DFT results

DFT-LDA gives Mo5Nb2Ta (space group No. 139) an average DOS within approximately ±0.4 eV of the Fermi level of 0.581 states/eV per atom.
r2SCAN+SOC predicts that Ti-site Al (AlTi) in TiSi2 (space group No. 153) (1 out of 9) (remark: doubtful: the average over energy may be far from the value at the Fermi level itself, and can even change the other way) has an average DOS within approximately ±0.4 eV of the Fermi level of 0.372 states/eV per atom.
r2SCAN meta-GGA predicts that Ag substituting for Ni (site 3 of 3) in Sc3Ni7B2 (space group C2/m) (1 in 21) has an average DOS within approximately ±0.4 eV of the Fermi level of 0.565 states/eV per atom.
HSE06 hybrid DFT gives WTa6C7 (space group No. 2) an average DOS within approximately ±0.4 eV of the Fermi level of 0.287 states/eV per atom.
v2-sregTM gives a neutral C monovacancy (VC) in Sc2CS (space group No. 166) (supercell of 28 atoms) an average DOS within approximately ±0.4 eV of the Fermi level of 0.219 states/eV per atom.
HSE06 hybrid DFT predicts that Zr3Co2Zn (space group P4/mmm) has an average DOS within approximately ±0.4 eV of the Fermi level of 0.627 states/eV per atom.
DFT (PBEsol) gives Pt substituting for Ag in Ca2Ni3AgSb4 (space group P-4m2) (1 in 4) an average DOS within approximately ±0.4 eV of the Fermi level of 0.472 states/eV per atom.
DFT (PBEsol) gives half-Heusler ErNiSb (space group F-43m) an average DOS within approximately ±0.4 eV of the Fermi level of 1.830 states/eV per atom, a degree of spin polarisation around EF of -84.45 % and a largest single-site spin moment (m_max) of 2.659 μ_B.
r2SCAN meta-GGA gives LaYPo2 (space group P4/mmm) an average DOS within approximately ±0.4 eV of the Fermi level of 0.714 states/eV per atom and a highest Γ-point phonon frequency of the simulation cell of 141.7 cm⁻¹.
HISS gives Fe substituting for Ru in NbRu2Al (space group Fm-3m) (1 in 16) an average DOS within approximately ±0.4 eV of the Fermi level of 0.009 states/eV per atom.
r2SCAN+D3(BJ)-ATM gives CuCa2O3 (space group No. 71) an average DOS within approximately ±0.4 eV of the Fermi level of 0.127 states/eV per atom.
PBEsol+U predicts that RuFeHfSr3O9 (space group No. 156) has an average DOS within approximately ±0.4 eV of the Fermi level of 0.463 states/eV per atom, a degree of spin polarisation around EF of 14.19 % and a largest single-site spin moment (m_max) of 4.204 μ_B.
DFT-LDA predicts that Si-site P (PSi) (site 1 of 2) in MoNbSi2C4 (space group No. 156) (1 out of 8) has an average DOS within approximately ±0.4 eV of the Fermi level of 0.466 states/eV per atom.
r2SCAN meta-GGA gives Ga-site Ge (GeGa) in AlGaSc (space group No. 187) (1 out of 12) an average DOS within approximately ±0.4 eV of the Fermi level of 0.339 states/eV per atom.
BEEF-vdW predicts that Ta-site vanadium (site 4 of 4) in MoTa4S10 (space group No. 160) (dopant: V, 25%) has an average DOS within approximately ±0.4 eV of the Fermi level of 0.472 states/eV per atom, a degree of spin polarisation around EF of -9.10 %, a total spin magnetic moment of the cell of 0.913 μ_B and a largest single-site spin moment (m_max) of 0.894 μ_B.
HSE06 hybrid DFT predicts that Sn4In2CuAu (space group No. 156) has an average DOS within approximately ±0.4 eV of the Fermi level of 0.416 states/eV per atom.